Simulation summary

| compound | system | functional | remark | result |
|---|---|---|---|---|
| amorphous SiO2 with 4.1 OH/nm² | reaction O-H* + O-TaCl4* → (O)2TaCl3* + HCl (later ligand exchange; following O-H* + TaCl5 → O-TaCl4* + HCl; the grafted Ta is bonded to one O and one OH of the surface), surface supercell of 1.45 nm² | transition-state theory on RPBE//r²SCAN+rVV10 | r2SCAN+rVV10 missed its lab check on barriers; a higher saddle may lie on the way; one patch of a glass that a learned potential made; the products lie above the transition state; the saddle may be that of another motion | log10 of the rate coefficient for crossing the barrier, in s⁻¹, at 100 °C 9.3; log10 of the rate coefficient for crossing the barrier, in s⁻¹, at 200 °C 10.0; log10 of the rate coefficient for crossing the barrier, in s⁻¹, at 300 °C 10.5; log10 of the rate coefficient for crossing the barrier, in s⁻¹, at 400 °C 10.8 |
| (001)-(2×1) surface of Si with a Ge surface layer one atom thick, clean away from the reaction site | reaction Si2H5* → SiH2* + SiH3* (decomposition of an adsorbed fragment; the group's SiH3 moves to a surface Ge atom that is three or more bonds from its site, and its Si atom bonds to a surface Ge atom that is two bonds from its site) at the two atoms of one dimer (Ge-Si2H5 and Ge-H), surface supercell of 2.36 nm² | transition-state theory on r²SCAN+rVV10 | this method missed its lab check on barriers; a lower path may exist; a state with two lone dangling bonds may have a lower, spin-polarized form | log10 of the rate coefficient for crossing the barrier, in s⁻¹, at 400 °C -3.9; log10 of the rate coefficient for crossing the barrier, in s⁻¹, at 600 °C -0.1; log10 of the rate coefficient for crossing the barrier, in s⁻¹, at 800 °C 2.2; log10 of the rate coefficient for crossing the barrier, in s⁻¹, at 1000 °C 3.9 |
| clean Si(001)-2×1 | reaction PH2C(CH3)3(g) → PHC(CH3)3* + H* (dissociative adsorption) at the two atoms of one dimer (bare Si and bare Si), 2.36 nm² cell | transition-state theory on r²SCAN+rVV10 | this method missed its lab check on barriers | log10 of the rate coefficient in s⁻¹ for crossing the barrier out of the adsorbed state at 400 °C 7.7; log10 of the rate coefficient in s⁻¹ for crossing the barrier out of the adsorbed state at 600 °C 9.0; log10 of the rate coefficient in s⁻¹ for crossing the barrier out of the adsorbed state at 800 °C 9.7; log10 of the rate coefficient in s⁻¹ for crossing the barrier out of the adsorbed state at 1000 °C 10.3 |